First-principles data

Within PBE, Na$_{13}$Hg$_{5}$ (P$\bar{3}$m1, No. 164) is found to have a volume of 29 Å³ per atom. LuNi$_{4}$InSi (F$\bar{4}$3m, No. 216) was studied in r²SCAN, where its volume equals 17 Å³ per atom. Within r²SCAN+rVV10, Ba4Co2S4I5 (I4/m) is found to have a volume of 32 Å³ per atom. CaCoH$_{3}$ (Pm$\bar{3}$m, No. 221) was studied in PBE, where its volume equals 9 Å³ per atom.